## Pd$_{2}$CuSn (P4/mmm, no. 123), (112) surface
DFT (r2SCAN) results
work function: 4.51 eV